Q: What does PBE0-D3(BJ)//ωB97X-D3(BJ) give for gaseous Ni(OH)(dmamp)⁺ (doublet, cation of: (1-dimethylamino-2-methyl-2-propoxo)(hydroxo)nickel)?
A: The electronic spin-state splitting E$_{quartet}$ − E$_{doublet}$ is 0.52 eV.